Calculated properties

Li3SbO4 (I4/mmm) by TM -> mean electron effective mass 0.58 m_e
fcc NpH2, (001) biaxial strain, ε_∥ = +2.4%, ε_⊥ = 0 by HSE06 (remark: not the ground state) -> net magnetic moment 1.20 μB/atom
SnCdPb2Te4 (R3m), 0.5 GPa by HSE06 -> theoretical smallest direct gap 0.941 eV
Ru4Ir3 (Imm2) by r²SCAN -> density 16.85 g/cm³, mean distance to the nearest neighbour 2.667 Å, lattice constant a 2.691 Å, lattice constant b 3.809 Å, lattice constant c 18.87 Å, mean distance from the Ru site to its 12 nearest neighbours 2.688 Å
Lu2AsO2 (I4/mmm) by WC -> density of states within about 0.2 eV of the Fermi level 0.145 states/eV per atom
Zr4TiHfSi4 (P4/m), (001) in-plane biaxial strain of +2% by HSE03 -> density of states within about 0.2 eV of the Fermi level 0.715 states/eV per atom, energy relative to the unstrained cell 11.94 meV/atom, mean in-plane stress, positive in tension 4.943 GPa
NbTa2C3 (Cmmm) by PET-OMat-S (machine-learned potential) -> shear modulus (Hill average) 174.0 GPa, Young's modulus (Hill average) 439.1 GPa, highest zone-centre vibration of the computed cell 606.4 cm⁻¹, energy relative to the Cmcm order 0.895 meV/atom, Poisson's ratio (Hill average) 0.262, longitudinal speed of sound in a polycrystal 6.695 km/s
Ga4PtIrSr2 (Amm2) by MS-PBEl -> density of states within about 0.2 eV of the Fermi level 0.430 states/eV per atom
C13H10N4O5 (C2), 0.5 GPa by HSE06+D3(BJ) (remark: doubtful: the k-points may have missed a band edge, or a crossing of bands) -> mean electron effective mass 3.65 m_e
PtRuBaO6 (P-31c) by r²SCAN -> density of states within about 0.4 eV of the Fermi level 0.313 states/eV per atom, spin polarisation near the Fermi level 81.19 %, largest spin moment on one atom 1.514 μB, energy relative to the P312 order 0.005 meV/atom
C5N4 (R3c), +4.5% shear strain between [1-100] and [11-20] by r2SCAN+D3(BJ) (remark: doubtful) -> mean electron effective mass 2.07 m_e
Al2TeO6 (P-31m), +3% biaxial strain in the (11-20) plane, other dimensions held by r²SCAN -> mean electron effective mass 0.30 m_e